Computed values

Compound, Symmetry, Case, Theory, Remark, Result
Zn on Sn's site in free-standing monolayer SnSe (puckered), -, -, hybrid DFT (HSE06), -, thermodynamically stable charge state with the Fermi level at mid-gap 0.00 e; only stable charge state q 0.00 e
rutile TiO2 with 6 Hf for Ti in 8 formula units, -, "one quasi-random cell, stress-free, space group Cm, the ideal rutile cell's axes a ≤ b, single domain at 0 K and fixed strain", r2SCAN+rVV10 with PBEsol's Born charges and ε∞, "this method missed its lab check; the cell is polar, so this may be a frozen ferroelectric's response; undoped rutile TiO2 comes out much too soft", "relative permittivity εr in the c direction from the D–E chord between ±1 MV/cm 36.4; induced polarization P_ind at E = 1 MV/cm (along c, stiffer polarity) 3.13 μC cm⁻²; electrostatic energy density stored under a c-axis field of 1 MV/cm in the stiffer sense 1.56 J/cm³; field-induced polarization at 1 MV/cm along c (softer field polarity) 3.14 μC cm⁻²; U_stored (E = 1 MV/cm, E ∥ c, softer polarity) 1.57 J/cm³"
bare Mo(110), -, "reaction [C2H5O]* + Mo(CO)6 → [C2H5O]Mo(CO)5* + CO at a full inhibitor layer of ethanol (bound by EtOH → C2H5O* + ½ H2; 5.9 per nm²), less one molecule per cell,, 1.54 nm² cell, gas at 10 Pa", transition-state theory on optB88-vdW//r2SCAN+rVV10, "not checked against measurements; a structure isn't fully relaxed; an upper limit; from a constrained structure, not a true saddle; other bonds change too; the reference layer relaxed to a lower form; the true top may be higher; with estimated vibrations", "Arrhenius activation energy referenced to the adsorbed state at 250 °C 3.85 eV; common logarithm of the forward reaction rate coefficient (per second, from the adsorbed state) at 250 °C -24.0; log10 γ (γ = reaction probability per collision) at 250 °C -16.9"
atomic S adsorbed on clean Si(100)-p(2×2) with buckled dimers, -, coverage 0.85 per nm², r2SCAN+rVV10, this method missed its lab check, E_ads (negative for stable adsorption) -4.98 eV
baddeleyite-type hafnium oxide, -, "Pb-on-Hf substitution (Pb(Hf)), in its lowest form at each charge", HSEsol, not checked against measurements, (0/+1) CTL above the VBM 0.21 eV; ∂(ε(+1/0) − E_VBM)/∂P -1 meV/GPa; ∂(E_CBM − ε(+1/0))/∂P 12 meV/GPa
amorphous In-Ga-Zn oxide (In:Ga:Zn = 2:1:3), -, "Ga atom (neighbours O at 1.85, 1.86 and 1.91 Å; nearest metal Zn at 3.07 Å; 1.67 Å from the defect) with the most spin in its sphere at an O vacancy (charge +1; the missing O was bonded to 1 Ga and 2 Zn; nearest metals Ga at 1.7 Å, Zn at 2.0 Å, Zn at 2.1 Å, Zn at 3.0 Å and Ga at 3.5 Å)", DFT (r2SCAN), not checked against measurements; a learned potential made the glass; this method's Ga and In couplings were 30 to 70% too small in two measured radicals; the isotropic part lacks core polarization; this form is never the stable one in HSE06, a_iso for ⁶⁹Ga 1983 MHz; ⁶⁹Ga principal HFCC (smallest in magnitude) 1915 MHz; principal ⁶⁹Ga HFCC (middle in magnitude) 1916 MHz; principal value of A(⁶⁹Ga) with the largest magnitude 2118 MHz
non-crystalline In–Ga–Zn oxide with [In]:[Ga]:[Zn] = 1:2:1, -, "O atom (bonded to 1 In and 2 Ga; 2.97 Å from the defect) at an O vacancy holding two H (charge +2; as one H on metal and a hydroxyl; the missing O was bonded to 1 In, 2 Ga and 1 Zn; nearest metals Ga at 1.7 Å, Ga at 2.2 Å, In at 2.4 Å, Zn at 2.5 Å and Zn at 3.6 Å)", HSE06 on r2SCAN geometries, such values missed their lab check; a learned potential made the glass, ¹⁷O quadrupolar coupling constant C_Q 6.37 MHz
IGZO (InGaZnO4), #10, "complex of an Al-on-Zn substitution and an O interstitial (Al(Zn)–O(i)), Ga and Zn ordered in rows, charge 0, spin 1/2, about C1 symmetry", r2SCAN on HSE06 geometries, this charge is never the stable one, total spin population on the Al atoms -0.01 electrons; total spin population on the Ga atoms 0.00 electrons; total spin population on the In atoms 0.00 electrons; total spin population on the O atoms 1.00 electrons; total spin population on the Zn atoms 0.01 electrons
pristine Ru(0001), -, "reaction Hf(OiPr)4 → C12H27HfO4* + H* (by C-H scission; Hf(OiPr)4 = tetraisopropoxohafnium) at a full inhibitor layer of aniline (bound by aniline → C6H6N* + ½ H2; 1.9 per nm²), 1.57 nm² cell", optB88-vdW//r2SCAN+rVV10, not checked against measurements; an unconfirmed saddle, "transition-state level, with the zero of energy at the separated reactants -0.96 eV; reaction barrier from the adsorbed state 1.04 eV; inhibitor-induced shift in transition-state energy (inhibited minus uninhibited surface, each at its best site) 1.16 eV"
single gas-phase pair of neutral Cs and Ta atoms, -, "lowest electronic state found, positive if the Ta end is positive", scalar-relativistic r2SCAN, -, dipole moment function μ(R) at R = 2.6 Å -6.50 D; dipole moment function μ(R) at R = 2.8 Å -6.90 D
polar orthorhombic ZrO2 (space group Pca2_1) with 9.38% of the cations replaced by Al and 9.38% by V, -, "stress-free, one quasi-random Zr26Al3V3O64 cell", r2SCAN+rVV10, the polar phase is strongly distorted, crystal density 5.648 g/cc; ω_eff of the polar phonons 239 cm-1
"amorphous Si3N4 with 4.3 NH2 and 4.3 NH per nm², carrying the product of N-H* + Ru(C6H6)(chd) → N-Ru(C6H6)(chd·H)*", -, "reaction Ru(C6H6)(chd·H)* + H2 → RuH(C6H6)* + chd·H2, 1.16 nm² cell", rev-vdW-DF2//r2SCAN+rVV10, not checked against measurements; a lower path may exist; a spin crossing wasn't calculated; its edge-sharing tetrahedra may be unusually reactive; one patch of a glass that a learned potential made; the precursor's own reaction is doubtful; the slab has a lower form, "reaction barrier from the adsorbed state 0.49 eV; transition-state level, with the zero of energy at the separated reactants 0.35 eV"
the Al vacancy on fcc Al(210), -, ideal cut, PBEsol + transition-state theory with r2SCAN vibrations, the same calculation in r2SCAN missed its lab check on pure metals' adatoms; this ideal face wouldn't be stable in equilibrium, base-10 logarithm of the defect diffusion coefficient (cm²/s) parallel to [001] at 300 °C -6.5
amorphous In-Zn-O with In:Zn = 1:1, -, "Zn atom (bonded to 4 O at 1.90 to 2.16 Å), defect-free, quenched sample 2", HSE06 on r2SCAN geometries, such values missed their lab check; a learned potential made the glass, ⁶⁷Zn quadrupolar coupling constant C_Q 35.6 MHz
water-solvated dianion C7H3NO4²⁻, -, "singlet; ligand, in any protonation state: dipicolinate", ωB97M-V/SMD//B3LYP-D4 with 12 explicit outer waters, a structure keeps a stray imaginary mode, mean total intrinsic atomic orbital (IAO) charge of the outer-shell waters -0.63 e
W2OsB2, #58, "r2SCAN structure, axes c < a < b", LAK + Boltzmann transport with a constant mean free path, not checked against measurements, "relative resistivity change in a transverse magnetic field (orbital effect, averaged over three axes, B times mean free path of 100 T nm) 4.1 %; relative resistivity change in a transverse magnetic field (orbital effect, averaged over three axes, B times mean free path of 1000 T nm) 75 %; longitudinal orbital MR ratio [ρ(B) − ρ(0)]/ρ(0) at Bℓ = 100 T nm, three-axis mean 2.3 %; longitudinal orbital MR ratio [ρ(B) − ρ(0)]/ρ(0) at Bℓ = 1000 T nm, three-axis mean 31 %"
iridium (Ir), #225, substitutional Co on the Ir site at the maximum of the generalized stacking fault energy (GSFE) curve for 1/6[11-2] slip on the (111) plane, DFT (r2SCAN), not checked against measurements, "segregation energy at the site closest to the fault plane (negative = bound) -0.018 eV; minimum segregation energy among sites near the fault, negative if attractive -0.048 eV; Δγ per 1% of sites (dilute random solution estimate) -1.7 mJ/m²"
"methylated a-SiO2 slab modeling SiOCH, bearing 2.8 Si-CH3 groups and 1.4 OH groups per nm²", -, "reaction C-H* + RuO4 → C-(RuO4·H)* at a full inhibitor layer of (dimethylamino)trimethylsilane (bound by SiMe3(NMe2) + H* → SiC3H9* + C2H7N; 0.7 per nm²), 1.45 nm² cell, gas at 10 Pa", transition-state theory on HSE06-D3(BJ)//r2SCAN+rVV10, "not checked against measurements; one patch of a glass that a learned potential made; the product can fall back, so it assumes a further step that takes 1 s; the slab may have a lower form; with estimated vibrations", "log10 of the site-normalised net rate (s⁻¹) at 150 °C, parallel reactions not considered -7.3; log10 of the site-normalised net rate (s⁻¹) at 250 °C, parallel reactions not considered -5.9; log10 of the site-normalised net rate (s⁻¹) at 350 °C, parallel reactions not considered -4.8"
wurtzite AlN, P63mc, "Cd on Al's site, in its lowest form at each charge", DFT (r2SCAN), not checked against measurements, "relaxation volume ΔV_rel of the 0 charge state 9.8 Å³; rate of change of formation energy with (001) in-plane biaxial tensile strain at charge 0 -249 meV/%; strain derivative of the defect formation energy under uniaxial tension along [100], charge state 0 -89 meV/%"
gas-phase reaction SiH2Cl2 → SiCl2 + H2, -, -, transition-state theory on ωB97M-V//PBE0-D3(BJ), not checked against measurements, "common logarithm of the unimolecular rate coefficient in the high-pressure limit (s⁻¹), 200 °C -20.5; common logarithm of the unimolecular rate coefficient in the high-pressure limit (s⁻¹), 300 °C -14.5; common logarithm of the unimolecular rate coefficient in the high-pressure limit (s⁻¹), 400 °C -10.3"
Cl at the Rh(111)/TaN(0001) coincidence interface with Ta-terminated WC-type TaN, -, "one solute atom per 1.00 nm², matched at 16:13 surface cells, rotated by 13.9°, TaN strained by 1.5% and 1.5%", DFT (r2SCAN), "not checked against measurements; an idealized interface, with no sites tried inside the TaN; the host has moments that may be an artifact; the conductor would break within itself first", "surface segregation energy E_seg^surf relative to substitution in bulk Rh, solute on the Rh fracture surface (negative if bound) -5.01 eV"
the gas-phase dissociation GeCl3(SMe)⁺ → GeCl3⁺ + SMe, -, -, ωB97M-V//ωB97X-D3(BJ), not checked against measurements, D(0 K) 2.12 eV
diamond (carbon), -, "Ti interstitial (Ti(i)), neutral, 1e20 defects/cm³", r2SCAN + T-matrix and Boltzmann transport, this method missed its lab check, phonon thermal conductivity at 300 K with mean free paths limited to 20 nm by boundary scattering 52.6 W/(m·K); phonon thermal conductivity at 300 K with mean free paths limited to 100 nm by boundary scattering 117 W/(m·K); phonon thermal conductivity at 300 K with mean free paths limited to 1000 nm by boundary scattering 212 W/(m·K)
single gas-phase pair of neutral P and Ar atoms, -, "lowest electronic state found, positive if the Ar end is positive", scalar-relativistic r2SCAN, -, dipole moment function μ(R) at R = 0.15 Å -0.85 D; dipole moment function μ(R) at R = 0.2 Å -1.68 D; dipole moment function μ(R) at R = 0.25 Å -2.11 D; dipole moment function μ(R) at R = 0.3 Å -2.44 D; dipole moment function μ(R) at R = 0.35 Å 0.37 D; dipole moment function μ(R) at R = 0.4 Å 0.74 D
indium phosphide (InP), -, "P antisite on the In site (P(In)), in its lowest form at each charge", hybrid DFT (HSE06), -, "hydrostatic strain-induced shift in formation energy for charge state q = +1 at ΔV/V = -1.5%, with EF at the valence band maximum -68 meV; hydrostatic strain-induced shift in formation energy for charge state q = +1 at ΔV/V = +1.5%, with EF at the valence band maximum 62 meV; strain-induced change in formation energy of the defect in charge state +1 with the Fermi level at the valence band maximum, most favourable orientation, (001) biaxial strain of -2% -30 meV; strain-induced change in formation energy of the defect in charge state +1 with the Fermi level at the valence band maximum, most favourable orientation, (001) biaxial strain of +2% 187 meV; change in defect formation energy at -1% strain under uniaxial stress along [110] for charge state +1, most favorable orientation, Fermi level at the VBM 3 meV; change in defect formation energy at +1% strain under uniaxial stress along [110] for charge state +1, most favorable orientation, Fermi level at the VBM 20 meV"
gas-phase dissociative ionization e⁻ + SnCl2(SMe2) → SnCl(SMe2)⁺ + Cl + 2 e⁻, -, -, r2SCAN-D4//ωB97X-D3(BJ), not checked against measurements, "Eth (thermochemical, 0 K) 10.27 eV"
H⁻ + CFClI dissociation channel of the weakly bound gas-phase adduct CHFClI⁻, -, -, ωB97M-V//ωB97X-D3(BJ), not checked against measurements, D(0 K) 4.63 eV
calcium nickel nitride (CaNiN), #131, r2SCAN structure, r2SCAN + Boltzmann transport with a constant relaxation time, "this method missed its lab check on Hall coefficients for a constant mean free path; a component's sign depends on the scattering that is assumed; so anisotropic that a polycrystal's value can lie far from the mean; numerically unsure, as it hardly conducts in one direction", "ordinary RH at 295 K (H ∥ a, low-field limit, negative if electron-like) 3.57 ×10⁻¹⁰ m³/C; ordinary part of the weak-field Hall coefficient at 295 K for H//c (RH < 0 if electron-like) 0.132 ×10⁻¹⁰ m³/C; 295 K ordinary Hall coeff. (low field, avg. over directions, − for electrons, + for holes) 2.42 ×10⁻¹⁰ m³/C"
bare Cu(111) surface, -, "F atom (bonded to Al, and to Cu of the surface; one of 2 alike) of intact adsorbed AlF3, coverage 1.14 per nm²", r2SCAN on r2SCAN+rVV10 geometries, -, "initial-state Bader charge of F (no core hole) -0.85 e; Bader charge on F in the core-hole state, including the charge of the hole -0.07 e; gain in QTAIM electron population of the adsorbate due to the core hole (exaggerates the charge transfer) 0.45"
beta-silicon carbide, -, "B-on-Si substitution (B(Si)), in its lowest form at each charge", hybrid DFT (HSE06), not checked against measurements, "hydrostatic strain-induced shift in formation energy for charge state q = -1 at ΔV/V = -1.5%, with EF at the valence band maximum -138 meV; hydrostatic strain-induced shift in formation energy for charge state q = -1 at ΔV/V = +1.5%, with EF at the valence band maximum 132 meV; strain-induced change in formation energy of the defect in charge state -1 with the Fermi level at the valence band maximum, most favourable orientation, (001) biaxial strain of -2% -334 meV; strain-induced change in formation energy of the defect in charge state -1 with the Fermi level at the valence band maximum, most favourable orientation, (001) biaxial strain of +2% 79 meV; change in defect formation energy at -1% strain under uniaxial stress along [110] for charge state -1, most favorable orientation, Fermi level at the VBM -134 meV; change in defect formation energy at +1% strain under uniaxial stress along [110] for charge state -1, most favorable orientation, Fermi level at the VBM 21 meV"
cubic indium oxide, -, "Fe-on-In substitution (Fe(In)), on the In site with 6 O neighbours at a mean 2.18 Å, net spin 3 μB at charge +2 and 4 μB at charge +1, in a metastable form at charge +1", hybrid DFT (HSE06), a lower electronic state was found; such values missed their lab check, "lattice relaxation energy in charge state +2, starting from the relaxed structure of charge state +1 0.80 eV; HR factor, q = +2, starting at the q = +1 geometry 21; effective phonon energy ħΩ in charge state +2, along the +2/+1 configuration coordinate 33 meV; lattice relaxation energy in charge state +1, starting from the relaxed structure of charge state +2 1.08 eV; HR factor, q = +1, starting at the q = +2 geometry 29; effective phonon energy ħΩ in charge state +1, along the +2/+1 configuration coordinate 34 meV"
amorphous In-Ga-O with In:Ga = 3:1, -, "Ga atom (bonded to 4 O at 1.83 to 1.90 Å), defect-free, quenched sample 1", r2SCAN with semicore states, such values missed their lab check; a learned potential made the glass, ⁷¹Ga C_Q 38.2 MHz